Sn2Si6C7Ge (space group Cm, no. 8), As dopant on a C site (site 2 of 7), 1 in 14 / DFT-r2SCAN / cell length a: 22.80 angstrom / lattice parameter b: 3.308 angstrom / lattice parameter c: 5.878 angstrom / ⟨dNN⟩ (dopant site, 4-fold coordination): 2.359 angstrom / per-atom volume change ΔV/V0: 4.712 %
(101) Co2Pt2Ni3 surface (space group I4/mmm, no. 139), 7.8 Å film / EAM (force field) / specific surface energy: 2.3 J/m²
titanium digermanide, film with its surfaces parallel to the (0001) planes, about 11 Å thick, with Ta for the outermost Ti / DFT-PBEsol / mean NN distance: 2.608 angstrom / out-of-plane distance between the outermost atoms: 9.295 angstrom / substituent–host nearest-neighbor distance in the film: 2.569 angstrom
Ti3AuC (space group Cmcm, no. 63), neutral Au vacancy, 30-atom cell, from the pure elements / DFT-PBEsol / ΔEf: 2.6 eV
(001) UWC2 surface (space group Pnma, no. 62), 16.5 Å film / r2SCAN+SOC / work function Φ: 4.9 eV
YIr3B2 (space group P6/mmm, no. 191), S dopant on a B site, 1 in 12 / PET-MAD-S 1.6 (machine-learned potential) / ΔE_sub: 1.0 eV
Al4Ti3C6 (space group R-3m) / DFT-HSE06 / K0: 215 GPa
CaMg5InGa (space group C2/c, no. 15) / DFT-PBEsol (remark: doubtful: the k-mesh, or the interpolation on it, may be too coarse) / cell length a: 9.629 angstrom / lattice parameter b: 11.31 angstrom / lattice parameter c: 7.421 angstrom / conventional unit cell angle β: 112.9 degrees
(010) Sn5HgSe6 surface (space group C2/m, no. 12), 6.3 Å film / DFT-PBEsol / work function Φ: 4.4 eV
(010) W3CrB4 surface (space group Imm2, no. 44), 7.7 Å film / DFT-r2SCAN (remark: doubtful) / work function Φ: 4.7 eV
A15 Ti3Au, Zr dopant on an Au site, 12.5% Zr / BLYP / electronic density of states near the Fermi level (within about 0.4 eV): 1.278 states/eV per atom
Rb2CoI4 (space group P2_1/m, no. 11), neutral I self-interstitial, 28-atom cell / evGW@r2SCAN / calculated largest gap near EF: 2.640 eV / calculated E_gap (HOMO-LUMO): 2.640 eV
HfZrSe3Te (space group C2/m, no. 12) / DFT (LDA) (remark: doubtful: it includes the strain energy of another functional's geometry) / E_f: -1.2 eV per atom
Li2PdZnO4 (space group P2/m, no. 10) / vdW-DF / mean atomic volume: 10 Å³/atom
(010) Y2ScZr3N6 surface (space group C2/m, no. 12), 4.9 Å film / DFT (LDA) (remark: doubtful: it includes the strain energy of another functional's geometry) / specific surface energy: 2.9 J/m²
NbSn4S6Se4 (space group P3m1), Br substituting for S (site 2 of 6), 1 in 24 / OFR2 / electronic density of states near the Fermi level (within about 0.4 eV): 0.249 states/eV per atom
Ta2NbWS8 (space group P3m1), Se substituting for S (site 4 of 8), 1 in 32 / r2SCAN+rVV10 (remark: doubtful: the cells may differ in a second way, such as a distortion that only some of them made, so their differences needn't come from the stated change) / electronic density of states near the Fermi level (within about 0.4 eV): 0.464 states/eV per atom
Mn2SnF6 (space group P-31m), neutral Mn vacancy, 27-atom cell / DFT-r2SCAN / total spin magnetic moment of the cell: 25 Bohr magnetons / highest spin moment of any atom: 4.354 Bohr magnetons
SrGeOSe2 (space group P212121) / DFT-PBEsol / hole eff. mass (directional harmonic avg.): 0.662 m₀ / Voigt–Reuss–Hill shear modulus: 16.12 GPa / VRH Young's modulus: 38.81 GPa / VRH Poisson's ratio: 0.204 / polycrystalline longitudinal elastic wave velocity vl: 3.066 km/s
Rh2NiGa3 (space group P4/mmm, no. 123), neutral Rh vacancy, 24-atom cell / DFT-r2SCAN / electronic density of states near the Fermi level (within about 0.4 eV): 0.417 states/eV per atom
BeZn3S4 (space group P-43m, no. 215), Al dopant on a Zn site, 1 in 12 / DFT (LDA) (remark: doubtful: it includes the strain energy of another functional's geometry) / ΔE_sub: 1.3 eV
Cs3MnI5 (space group I4/mcm, no. 140) / HISS / calculated largest gap near EF: 4.799 eV / calculated E_gap (HOMO-LUMO): 4.799 eV / highest spin moment of any atom: 4.645 Bohr magnetons
Y8SbTe4Se3 (space group R-3m, no. 166), S dopant on a Te site (site 1 of 2), 1 in 8 / DFT-r2SCAN / cell length a: 8.440 angstrom / lattice parameter c: 20.86 angstrom / ⟨dNN⟩ (dopant site, 6-fold coordination): 2.831 angstrom / per-atom volume change ΔV/V0: -2.230 %
(11-20) CoCu6Al surface (space group R-3m, no. 166), 10.1 Å film / HISS (remark: doubtful) / spin polarization near the Fermi level: -8.39 %
Mg2PtGaO6 (space group R3, no. 146), neutral O vacancy (site 1 of 2), 40-atom cell / DFT-HSE06 (remark: doubtful: the run may have ended in a false, metastable or unconverged electronic or spin state) / electronic density of states near the Fermi level (within about 0.4 eV): 0.282 states/eV per atom
TiV2Mn (space group Immm, no. 71) / DFT (LDA) / electronic density of states near the Fermi level (within about 0.4 eV): 1.042 states/eV per atom
(100) SrAgIn2Sn surface (space group I4mm, no. 107), 6.9 Å film / DFT-HSE06 / calculated VBM–CBM gap: 0.0 eV
AuIn2 (space group Fm-3m), (311) surface, 7.9 Å film / PET-OMat-S (machine-learned potential) / specific surface energy: 0.6 J/m²
In4S5Br, free-standing 2D crystal, far pair / DFT-PBEsol (remark: doubtful) / EA: 4.5 eV
(010) Ru2PtCuAl2 surface (space group Cmmm, no. 65), 12.6 Å film / WC (remark: doubtful: it includes the strain energy of another functional's geometry) / specific surface energy: 2.5 J/m²
(110) Sr2PdNiAs4 surface (space group Amm2, no. 38), 7.8 Å film / DFT-r2SCAN / mean NN distance: 2.565 angstrom / film thickness (nucleus to nucleus): 6.601 angstrom / shortest interatomic contact: 2.246 angstrom
IrFe3Ru5 (space group Imm2, no. 44) / PET-OMat-S (machine-learned potential) / mean atomic volume: 13 Å³/atom